formula & space group & theory & result \\
\hline
LaNi4 & R-3m, no. 166 & r2SCAN & weighted surface energy γ̄ (Wulff shape) 0.95 J m-2; dominant facet family's share of the equilibrium crystal shape (ECS) area 59 %; equilibrium morphology flatness 2.89; elongation of the equilibrium morphology 1; formation energy E_f of 5 nm NPs -0.081 eV/atom \\
As2InTe2Y3 & R-3m, no. 166 & r2SCAN & weighted surface energy γ̄ (Wulff shape) 0.22 J m-2; dominant facet family's share of the equilibrium crystal shape (ECS) area 71 %; equilibrium morphology flatness 5.03; elongation of the equilibrium morphology 1; Wulff crystal sphericity 0.60; formation energy E_f of 5 nm NPs -1.374 eV/atom \\
BaCsF12K2LiMg3 & Cmcm, no. 63 & r2SCAN+rVV10 & weighted surface energy γ̄ (Wulff shape) 0.35 J m-2; dominant facet family's share of the equilibrium crystal shape (ECS) area 62 %; equilibrium morphology flatness 3.35; elongation of the equilibrium morphology 1.01; Wulff crystal sphericity 0.69; formation energy E_f of 5 nm NPs -3.588 eV/atom \\
BaGdB4C4 & P4/mbm & r2SCAN & weighted surface energy γ̄ (Wulff shape) 1.23 J m-2; equilibrium morphology flatness 1.8; elongation of the equilibrium morphology 1; Wulff crystal sphericity 0.86; formation energy E_f of 5 nm NPs -0.321 eV/atom \\